Calculated properties

With RPBE//rev-vdW-DF2, we obtain for CH3 adsorbed on Al-terminated γ-TiAl(110) precovered with 3.7 CH3CH(CH3)O per nm² (supercell area of 1.37 nm²) (remark: the same calculation in rev-vdW-DF2 missed its lab check on clean surfaces; the search may have missed a lower arrangement of the layer) an adsorption energy (negative if bound) of -1.21 eV and a change in adsorption energy from the clean surface (positive if weaker) of 0.36 eV.

Calculations on an isolated [001] nanowire with a diameter of 0.98 nm, made of ditantalum silicide (Ta2Si) in I4/mcm (Ta16Si8 per period, 24 atoms in total) with r2SCAN meta-GGA (remark: partly reconstructed from the ideal cut; magnetic here, unlike the bulk, perhaps spuriously; functionals differ widely on its moments) yield a largest atomic magnetic moment of 0.41 μB, a lowest atomic magnetic moment (negative if opposed to the largest) of -0.03 μB and a net sum of the atomic magnetic moments (per 24-atom cell) of 1.28 μB.

Calculations on the reaction Ni(CO)4* → Ni(CO)3* + CO* on Si-terminated NiSi2(111) precovered with 15.6 Ni per nm² (1.15 nm² cell) with rev-vdW-DF2 (remark: the saddle is mainly another motion than the bond's breaking) yield a Ni-C distance in the transition state (breaking bond) of 1.82 Å, a magnitude of the transition state's imaginary frequency (rigid slab) of 37 cm-1, a net Bader charge on the adsorbate in the transition state of -0.48 e and a zero-point correction to the forward barrier of -0.02 eV.

With r²SCAN on r²SCAN+rVV10 geometries, we obtain for the reaction Si-CH3 + HBr → Si-Br + CH4 of one molecule with one Si-CH3 bond in OSG (SiCOH) with one methyl group per three Si atoms (modeled as Si30C10O55H30) (via the lowest-energy TS located among the bonds studied) (remark: barely checked against measurements; the glass is a bond-switching model; probably about 0.2 eV too low, to judge by coupled cluster on molecules) an activation barrier (from the molecule's lowest state beside the bond) of 1.70 eV.

Calculations on GaN (P63mc) with Cl on 2.78% of the N sites (1.2×10²¹ cm⁻³) (periodic array of neutral dopants, at the undoped r2SCAN lattice, no spin-orbit coupling) with r2SCAN meta-GGA (remark: the same calculation in HSE06 missed its lab check) yield an optical effective mass of the electrons of 0.642 m_e and a unscreened plasma energy of 2.29 eV.

Calculations on (CH3)2NNH2 on the Ru(0001) surface at a trimethylenemethane precoverage of 2.9 nm⁻² (1.02 nm² cell, tmm: trimethylenemethane) with r²SCAN+rVV10//rev-vdW-DF2 (remark: the same calculation in rev-vdW-DF2 missed its lab check on clean surfaces) yield an adsorption energy (negative if bound) of -0.87 eV and a change in adsorption energy from the clean surface (positive if weaker) of 1.19 eV.

Calculations on one antimony atom adsorbed on the bare (001) face of β-phase Mo2N with r²SCAN+rVV10 (remark: not checked against measurements; the slab's magnetism may be an artefact) yield an adsorption energy from the free atom (negative if bound) of -4.722 eV.

Calculations on a shorted capacitor of polar (Pca21) Hf0.5Zr0.5O2 (001) between O-ended RuO2(100) electrodes (6 cation planes thick, ordered alloy, rutile RuO2 strained to fit the film, abrupt single-domain model, polarization counted from cubic fluorite, polarity named as it started, at the interface that the polarization points toward) with r²SCAN+rVV10 (remark: not checked against measurements; the film distorted out of its phase; the film reconstructed here) yield an areal density of contacts from the film's Zr to the electrode's O of 6.3 per nm², a shortest length of contacts from the film's Zr to the electrode's O of 2.07 Å, a mean length of contacts from the film's Zr to the electrode's O of 2.26 Å, an areal density of contacts from the film's Hf to the electrode's Ru of 7.6 per nm², a shortest length of contacts from the film's Hf to the electrode's Ru of 2.71 Å and a mean length of contacts from the film's Hf to the electrode's Ru of 3.34 Å.

With HSE06 hybrid DFT, we obtain for As on C's site next to interstitial H in C in Fd-3m (net spin 0 μB at charge +2 and 1 μB at charge +1) (remark: the pair isn't bound at some charges; such values missed their lab check) a relaxation energy (charge +2, from the geometry of charge +1) of 0.50 eV and a relaxation energy (charge +1, from the geometry of charge +2) of 2.35 eV.

Calculations on an Os_Ti center in rutile titania (N↑ − N↓ equivalent to 1 μB at q = +3 and 2 μB at q = +2) with r2SCAN meta-GGA (remark: depends on the cell's size) yield a mass-weighted displacement ΔQ between the charge states (+3/+2) of 1.20 amu^½ Å and a largest displacement of an atom between the charge states (+3/+2) of 0.06 Å.

Calculations on an O atom (bonded to 1 Al at 1.71 Å and 2 Zr at 1.99 to 2.74 Å; bonded to the added Al; 2.1 Å into the monoclinic ZrO2(010) from the electrode's outer plane) at Al on Ti's site (1.0 Å outside the electrode's outer plane) in a stack of TiN(001)/m-ZrO2(010)/TiN(001) (+5.5 O/nm²) with PBEsol ΔSCF on r²SCAN geometries (remark: atoms' shifts narrowly missed their lab check; one small model of the interface; atoms move off their sites; the oxide's binding energies are probably too high) yield a core-level O 1s binding energy (from the Fermi level, calibrated to one measured line) of 530.34 eV.

Calculations on a free-standing 1.11 nm thick (10-10) film of Ni2Al3 in P-3m1 (10 atomic layers, both faces Al-terminated, 300 K, current along [1-210]) with r2SCAN meta-GGA (remark: not checked against measurements) yield a ballistic conductance per width of 6.45 G₀/nm, a ballistic conductance per cross-sectional area of 0.450 ×10¹⁵ S/m², a ratio to the bulk's ballistic conductance per area of 0.792 and a ratio to the bulk's conductivity (at the same constant relaxation time) of 0.708.

Calculations on the etch step (*Si)2(*SiCl)SnCl + Cl(g) → Sn-Cl-Si, with the radical bridging the two atoms whose bond has parted (Cl• breaking the Sn-Si back bond, from the Sn side; Sn in place of the reacting Si atom) on (2×1) Si(100) with Cl on every dimer atom, one each (1.18 nm² supercell) with RPBE//r²SCAN+rVV10 (remark: not checked against measurements; other bonds change too; without the halogen atom's spin-orbit coupling) yield a reaction energy (from the separated reactants to the product) of -0.75 eV.

Calculations on [HgBr(H2O)4]+ in water (distorted square-pyramidal geometry, singlet state) with ωB97M-V/SMD//B3LYP-D4 with no outer waters yield a Wiberg bond order from Hg to Br of 0.53, a lowest Wiberg bond order from Hg to water of 0.06 and a highest Wiberg bond order from Hg to water of 0.14.

With rev-vdW-DF2//r²SCAN+rVV10, we obtain for C2H6 on the fluorinated rutile SnO2(110) surface carrying 4.7 terminal and 4.7 bridging F atoms per nm² (adsorbed without dissociation, 0.78/nm²) (remark: not checked against measurements; depends on the slab's thickness) an adsorption energy (negative if bound) of -0.18 eV.

With HSE06 on r²SCAN+rVV10 geometries, we obtain for (Al, Mo) co-doped monoclinic HfO2 (P21/c) with 6.25% Al and 3.12% Mo on the cation sites (fully relaxed, single Hf29Al2MoO64 SQS) (remark: not checked against measurements) a highest filled level relative to the polar Pca21 phase's (aligned at the anions) of 0.07 eV and a lowest empty level relative to the polar Pca21 phase's (aligned at the anions) of -0.09 eV.

Calculations on a Zn atom (bonded to 5 O; to 4 O without the defect; 2.54 Å from the defect) at interstitial H (charge -1; as a hydroxyl; nearest metals Zn at 2.2 Å, In at 2.5 Å, Zn at 2.5 Å, Zn at 2.6 Å and Zn at 2.7 Å) in amorphous InZnO_x (In/Zn = 1/2) with r2SCAN meta-GGA (remark: not checked against measurements; a learned potential made the glass; it may ionize in a larger cell; metals trap two of the electrons, and in HSE06 such forms are almost never as stable as charge +1; includes a lasting rearrangement of the glass; without the cell's charged background, about 0.2 eV higher per unit of positive charge; with the core hole its sign may differ) yield an initial-state Zn 1s binding-energy shift (relative to its element's mean in the defect-free film) of -0.50 eV and an initial-state Zn 1s binding-energy shift (relative to the same atom without the defect) of -0.48 eV.

Calculations on a surface Al atom (bonded to 3 N, and to Cl of the adsorbate; 1.7 Å below the adsorbate-free surface's top heavy atom; one of 2 alike) beside intact adsorbed TiCl4 on F/AlN(0001) at θ = 0.75 F per surface Al (adsorbate coverage of 1.00 per nm²) with PBEsol ΔSCF on r²SCAN+rVV10 geometries (remark: its lab check passed, but had no case like this; the slab has an unscreened polarization field; the slab's own field lowers the top's lines by roughly 0.55 eV against the substrate's; a bond of the surface opens) yield a core-level Al 2p3/2 binding-energy shift (relative to the substrate's own line) of 0.23 eV.

With DFT-LDA, we obtain for indium- and lanthanum-codoped wurtzite AlN, with 16.7% and 16.7% of cation sites occupied, respectively (stress-free, single Al32In8La8N48 special quasirandom structure, lowest-barrier path found without constraints for polarization reversal in 48 formula units) (remark: not checked against measurements) a switching barrier of 51.3 meV per formula unit.

With HSE06 hybrid DFT, we obtain for Zn_Al near the a-Al2O3/a-InGa3Zn2O8 interface (distance to interface 2 = 1.3 Å, in a-Al2O3, O coordination number 4) (remark: one site in one model) a net spin moment (charge state +1) of 0.00 μB, a length of the Zn atom's shortest bond, to O (charge state +1) of 1.852 Å and an intrinsic atomic orbital (IAO) charge of the Zn atom (charge state +1) of 1.53 e.

With r2SCAN meta-GGA, we obtain for the (Sn_In + v_Ga) complex in CuAu-I ordered InGaAs2 in P-4m2 (net charge -2 e, In/Ga ordering on alternate (001) planes, unlike the near-random real alloy) (remark: such values missed their lab check, which had only other elements; one k-point can split like atoms by about 0.3 eV) an initial-state In 3d binding-energy shift from the perfect crystal (one atom 6.1 Å from the defect's centre) of -0.53 eV.

Calculations on an In atom (neighbours O at 2.13, 2.14, 2.14, 2.23 and 2.27 Å; nearest metal Ga at 3.02 Å; 2.33 Å from the defect) at an O vacancy (charge +2; the missing O was bonded to 2 In and 1 Ga; nearest metals In at 2.3 Å, Ga at 2.6 Å, In at 2.8 Å, Zn at 3.0 Å and In at 3.8 Å) in amorphous 4:1:1 indium-gallium-zinc oxide with HSE06 ΔSCF on r²SCAN geometries (remark: not checked against measurements; a learned potential made the glass; without the cell's charged background, about 0.2 eV higher per unit of positive charge) yield a core-level In 3d binding-energy shift (relative to its element's mean in the defect-free film) of 0.96 eV.

Calculations on an O atom (bonded to 3 In and 1 Ga at 1.87 to 2.47 Å) in amorphous 5:1:3 indium-gallium-zinc oxide (pristine structure from quench run 6) with HSE06 on r²SCAN geometries (remark: such values missed their lab check; a learned potential made the glass) yield a quadrupole coupling C_Q of ¹⁷O of -2.71 MHz.

With PBEsol on r²SCAN geometries, we obtain for an added Ir atom in a-ZrSiO4 (EF at midgap) (remark: not checked against measurements; a learned potential made the glass) a most stable charge state of 1 e.

Calculations on a Cl atom (in ClTi; bonded to Ti) of the adsorbed product of the step O-H* + (O)2TiCl2* → (O)3TiCl* + HCl (earlier: TiCl4 binds at O-H and loses Cl as HCl, then the grafted group loses Cl as HCl to another O-H) on hydroxylated α-Al2O3(0001), with 15.3 bridging OH per nm² (coverage 0.73 per nm²) with PBEsol ΔSCF on r²SCAN+rVV10 geometries (remark: its lab check passed, but had no case like this; the product may have lower forms) yield a core-level Cl 2p3/2 binding energy (from the vacuum level of the adsorbate-free surface, calibrated to one measured line) of 202.91 eV.

Calculations on the reaction Al(CH3)2Cl* → Al(CH3)Cl* + CH3* on Al/Ir-terminated IrAl(110) precovered with 2.9 PF3 per nm² (1.02 nm² cell) with harmonic transition-state theory on rev-vdW-DF2 (remark: this method missed its lab check on clean surfaces' barriers; a bond is so stretched that an adsorbate may be little more than its pieces; it may split as it lands; the saddle has no imaginary mode on a rigid slab; may be too fast, as any rise to the separated fragments isn't counted) yield a log10 of the forward rate constant in s⁻¹ (200 °C) of 11.1, a log10 of the forward rate constant in s⁻¹ (300 °C) of 11.4 and a log10 of the forward rate constant in s⁻¹ (400 °C) of 11.6.

Calculations on an N atom (in C2H6N; bonded to 2 C, and to Ti of the surface) of the adsorbed product of the step Zr(NMe2)4 → Zr(NMe2)3* + NMe2* on bare (100) face of TiN (adsorbate coverage of 0.86 per nm²) with r²SCAN+rVV10 (remark: the program warned about the relaxation's electronic state; the product may have lower forms) yield a bond length N-C of 1.44 Å, a bond length N-Ti (to the surface) of 1.99 Å and a height above the adsorbate-free surface's top heavy atom of 2.1 Å.

With r²SCAN-D4//ωB97X-D3(BJ), we obtain for the gas-phase ligand exchange between Ta(N(CH3)2)5 and SiH2Cl2 giving Ta(N(CH3)2)4Cl and SiH2ClN(CH3)2 (remark: not checked against measurements) a reaction enthalpy at 298 K of -75.3 kJ/mol.

With HSE06-D3(BJ)//r²SCAN+rVV10 with a CCSD(T) cluster correction, we obtain for the etch step (*O)3SiF + HF(g) + NH3(g) → (*O)2SiF2 + *OH + NH3(g) (HF breaking the Si-O back bond, with NH3 as the proton's relay) on low-cristobalite SiO2(101) with 4.9 NH2 per square nanometre (cell area 1.63 nm²) (remark: r2SCAN+rVV10 missed its lab check on barriers; the surface is metastable, as it has a lower form) an activation barrier (from the adsorbed state) of 0.90 eV, a transition-state energy (relative to the separated reactants) of -0.13 eV and a reverse barrier (from an intermediate) of 0.26 eV.

Calculations on H in place of one N atom 2.4 Å below the N-terminated ε-TaN(10-11) surface with rev-vdW-DF2 (remark: metastable, as the impurity lies lower away from the site) yield a height of H above the clean surface's top atoms of -2.35 Å, a displacement of H from the lattice site of 0.14 Å, a distance from H to the nearest Ta of 2.08 Å, a Bader charge of H of -0.58 e and a largest displacement of a host atom of 0.10 Å.

With r²SCAN+rVV10, we obtain for the etch step (*Ge)2GeF2 + H(g) → (*Ge)GeHF2 + *Ge• (H• breaking the Ge-Ge back bond; once the site has reacted with 1 F2) on Ge(111), with one F on each top Ge atom (1.25 nm² cell) (remark: an adsorbed atom starts beneath the surface) a zero-point correction to the reaction energy (from the separated reactants to the product) of 0.19 eV.

With r²SCAN on HSE06 geometries, we obtain for the (Si_B + v_B) complex in h-boron nitride in P6_3/mmc (at the measured lattice, charge -1, spin 1/2, about C1 symmetry, nucleus: N with 2 B at 1.42 to 1.58 Å and 1 Si at 1.64 Å, part of the defect, 2.81 Å from the atom with the most spin) a quadrupole coupling eQVzz/h of ¹⁴N of -2.46 MHz and a net spin on the atom (in its Voronoi cell) of 0.005 electrons.